[r2SCAN+rVV10] Rb2ZnPdF6 (I4/m): total magnetic moment per atom = 0.00 μ_B/atom